Simulation summary

compound, symmetry, system, functional, remark, result, lab value
orthorhombic tridymite (silica), C222₁, "(110) facet, 13.1 Å film", DFT (r2SCAN), doubtful: it includes the strain energy of another functional's geometry, surface energy 2.0 J/m², "SiO2 (amorphous): mean surface energy = 0.26 J/m² (296 K, total surface energy (enthalpy), heat of solution)"
cinnabar CdTe, P3121, "(10-10) surface, 5.2 Å film", DFT (r2SCAN), -, ionization energy 5.6 eV, CdTe (F-43m): ionisation energy = 5.8 eV